DFT results

We ran r2SCAN on P substituting for Mo at the coincidence interface of tetragonal MoSi2(110) with Ru(0001) (most stable site, one solute atom per 1.24 nm², matched at 7:19 surface cells, rotated by 4.2°, Ru strained by 1.6% and 1.3%) (remark: an idealized interface, with no sites tried inside the Ru) and found that its minimum P-Si distance from the solute is 2.40 angstrom, its minimum P-Ru distance from the solute is 2.52 angstrom, its minimum P-Mo distance from the solute is 2.61 angstrom, its q_Bader of the P solute is -1.07 e and its atomic volume of the P solute (Voronoi) is 14.4 Å3.